{"formula": "ilmenite-type ZnSnO3", "sg": "R-3", "case": "(0001) surface, 4.8 Å film", "xc": "PBE", "average nearest-neighbor distance [Å]": 1.953, "height difference between the highest and lowest nuclei in the film [Å]": 2.858, "shortest interatomic distance [Å]": 1.919}
{"formula": "NaCl-type gadolinium mononitride (001)", "case": "film thickness 12.2 Å", "xc": "LDA", "average nearest-neighbor distance [Å]": 2.353, "height difference between the highest and lowest nuclei in the film [Å]": 9.671, "shortest interatomic distance [Å]": 2.311}
{"formula": "orthorhombic Sb2Te3 (antimony(III) telluride)", "sg": "Immm", "case": "(010) surface, film thickness 9.4 Å", "xc": "PBEsol", "average nearest-neighbor distance [Å]": 2.983, "height difference between the highest and lowest nuclei in the film [Å]": 6.067, "shortest interatomic distance [Å]": 2.929}
{"formula": "HfSnO4", "sg": "P-421m", "case": "(100) surface, 4.8 Å film", "xc": "PBE", "average nearest-neighbor distance [Å]": 1.990, "height difference between the highest and lowest nuclei in the film [Å]": 4.450, "shortest interatomic distance [Å]": 1.966}
{"formula": "PtIn2", "sg": "Fm-3m", "case": "(111) surface, 7.5 Å film", "xc": "PBE", "average nearest-neighbor distance [Å]": 2.790, "height difference between the highest and lowest nuclei in the film [Å]": 5.523, "shortest interatomic distance [Å]": 2.789}
{"formula": "monoclinic Ge2STe (010)", "sg": "Cm", "case": "film thickness 4.0 Å", "xc": "PBE", "average nearest-neighbor distance [Å]": 2.533, "height difference between the highest and lowest nuclei in the film [Å]": 2.122, "shortest interatomic distance [Å]": 2.439}
{"formula": "tetragonal Co2PdNi2 intermetallic", "sg": "I4mm", "case": "(110) surface, film thickness 5.3 Å", "xc": "LDA", "average nearest-neighbor distance [Å]": 2.389, "height difference between the highest and lowest nuclei in the film [Å]": 3.878, "shortest interatomic distance [Å]": 2.329}
{"formula": "orthorhombic TiPdSi2 (titanium palladium silicide)", "sg": "Pmc21", "case": "(010) surface, film thickness 14.3 Å", "xc": "PBEsol", "average nearest-neighbor distance [Å]": 2.425, "height difference between the highest and lowest nuclei in the film [Å]": 13.57, "shortest interatomic distance [Å]": 2.351}